Simulation summary

| crystal | symmetry | system | method | remark | formation enthalpy [eV] |
|---|---|---|---|---|---|
| Mg14GaSn | P-6m2, No. 187 | neutral Mg vacancy defect (next to 1 Ga, 10 Mg and 1 Sn), 32-atom cell, from the pure elements | MS-PBEl | doubtful: it includes the strain energy of another functional's geometry | 0.73 |
| Mg3Y3PdGa2 | P31m | neutral Y vacancy, 27-atom cell, from the pure elements | LDA | doubtful: it includes the strain energy of another functional's geometry | 3.50 |
| La3RhPt2Sn3 | P31m, No. 157 | neutral native Pt interstitial, 27-atom cell, from the pure elements | GGA-PBEsol | - | 1.85 |
| TlCoCl3 | P63/mmc | neutral Tl-on-Co antisite, 30-atom cell, from the pure elements | GGA-PBEsol | - | 0.50 |